{"compound": "As2Se3 in the amorphous state", "system": "one Ar atom, at one cell's bottleneck, in a ring of 6 As and 5 Se atoms, centred 2.1 Å from the nearest atom of the undisturbed glass, closest contact Ar to As 3.09 Å", "method": "r2SCAN+rVV10", "remark": "not checked against measurements; a learned potential made the glass; the top is approximate, as no saddle converged", "ZPE-corrected minus uncorrected permeation barrier [eV]": 0.02}
{"compound": "tetragonal WSi2 (tungsten silicide)", "space_group": "#139", "system": "free-standing 1.14 nm thick (110) film, 5 layers of atoms, upper face decorated with ordered hydrogen adatoms at an areal density of 5.6 nm⁻²", "method": "RPBE on rescaled r2SCAN geometries", "electronic density of states D(EF) per atom of the conducting material [states/(eV atom)]": 0.450}
{"compound": "CCHCHCHC* → CCHCHCC* + H* on Al-precovered Al/Co-terminated CoAl(110) (13.2 Al/nm²)", "system": "supercell area of 0.91 nm²", "method": "harmonic transition-state theory on rev-vdW-DF2", "remark": "this method missed its lab check on clean surfaces' barriers; the surface itself rearranges", "log₁₀ of the forward rate constant kf (s⁻¹) at 200 °C": 0.3, "log₁₀ of the forward rate constant kf (s⁻¹) at 300 °C": 2.5, "log₁₀ of the forward rate constant kf (s⁻¹) at 400 °C": 4.2, "log10 of the reverse rate coefficient in s⁻¹ per surface site at 300 °C, for unit coverages of the reacting species": 3.9}
{"compound": "Q³ α-cristobalite SiO2(101) surface (4.9 SiOH nm⁻²)", "system": "band of the O-H stretch of OH bonded to Si (one mode per cell) at the reacting site before the step B-O-H* + Hf(NMe2)4 → B-O-Hf(NMe2)3* + HNMe2 (earlier: BCl3 binds at O-H and loses Cl as HCl, then H2O replaces the grafted group's Cl with OH, releasing HCl (twice)), 1.6 nm² surface cell", "method": "PBEsol", "remark": "not checked against measurements", "infrared intensity per cell for polarization perpendicular to the surface [km/mol]": 15}